formula & symmetry & theory & ΔE$_{f}$ [eV per atom] \\
\hline
cubic Y$_{2}$NiRh & Fm-3m & DFT (r2SCAN) & -0.6 \\
Sr9Ni7O21 & R-3c & r2SCAN+U & -2.1 \\
hexagonal Np$_{2}$Fe$_{3}$Co & P6$_{3}$/mmc & DFT (r2SCAN) & 0.0 \\
tetragonal Hf$_{2}$O & P4$_{2}$/mnm & DFT (r2SCAN) & -1.8 \\